Computed values

LiAlSiGeO₆ [P2, #3] / LAK / calculated direct band gap 5.005 eV
yttrium rhodium hydride YRhH₆ [R3̄m, #166], -3% uniaxial strain along [0001] / WC / calculated direct band gap 1.931 eV
C₈H₁₆N₂O₈S₂ [P1̄, #2], -1.5% uniaxial strain along [001] / HSE06+D3 / calculated direct band gap 4.786 eV
nickel antimonide Ni₃Sb₂ [Ibam, #72], +2% biaxial strain in the (001) plane / mBEEF / N(E) within ~0.2 eV of EF 0.436 states/eV per atom